Calculated properties

trigonal CaSiAsBr3 in P3m1 by r²SCAN+D3 -> volume per atom 28.6 Å³/atom
SbI3 in Cc by r²SCAN+rVV10 -> low-frequency dielectric constant 20.0; vs experiment: SbI3 (R-3): static permittivity = 9.1 (at 375 MHz)
orthorhombic Cs2GeI3Cl in Imm2 by HSE -> theoretical Eg 1.79 eV
Y2Rh9Zn8 in R-3m by r²SCAN -> crystal density 9.03 g/cm3, E_coh 4.07 eV/atom, DOS at the Fermi level 0.623 per eV per atom
trigonal Mg2HgF6 in P-31m by r²SCAN -> compression modulus 86 GPa
hexagonal CaZnSb in P63/mmc by r²SCAN -> theoretical Eg 0.00 eV
cubic PdBe5 in F-43m by r²SCAN, from the Fermi surface -> direction-averaged plasma frequency 3.29 eV
rhombohedral CaMgGaP2 in R-3m by r²SCAN+rVV10 -> crystal density 3.08 g/cm3, energy relative to competing phases 48 meV atom⁻¹, E_coh 3.76 eV/atom
KZn4AsP2 in R-3m, temperature: 300, doping: 20 by scattering in proportion to the density of states in r²SCAN with spin-orbit coupling -> Seebeck coefficient at 300 K and an electron concentration of 10²⁰ cm⁻³ with a scattering rate proportional to the density of states -177 μV K⁻¹, thermoelectric power for 10²⁰ holes/cm³ at 300 K in the DOS scattering model 59 μV K⁻¹
tetragonal RbAg5Se3 in P4/nbm by r²SCAN+rVV10 -> net spin moment 0.00 μ_B/atom
tetragonal Sr4Pt3 in P4/mmm by r²SCAN -> crystal density 7.83 g/cm3, energy relative to competing phases 72 meV atom⁻¹, E_coh 4.22 eV/atom, DOS at the Fermi level 0.26 per eV per atom
LaWN3 in R3c, temperature: 300, grain: 50 by Boltzmann equation in r²SCAN -> average lattice thermal conductivity at 300 K from the Boltzmann transport equation with r2SCAN 7.53 W/mK, lattice thermal conductivity κL at 300 K with 50 nm grains (r2SCAN) 5.1 W/mK